ordered Hf₀.₂Ti₀.₈N [Immm] (4 GPa) was studied in DFT-PBE, where its volume equals 9.9 Å³ per atom. Ga4TeSe3 [P3m1] was studied in GLLB-SC, where its calculated smallest direct gap equals 0.779 eV.